{"compound": "O_3≡Si• defect near the SiO₂/Si(001) interface (model 2)", "system": "2.6 Å into the amorphous SiO2 from interface 1, total charge +1, reaction: Si-H + H on an anion → bare Si + H2", "method": "r2SCAN", "remark": "one path at one site in one model; the same calculation in HSE06 missed its lab check", "relative energy of the transition state (zero: isolated neutral dangling bond + gaseous H₂ + hole at the top of the Si valence band) [eV]": 0.39, "relative energy of the final state (zero = isolated neutral dangling bond + H₂ gas + hole at EV of Si) [eV]": 0.16}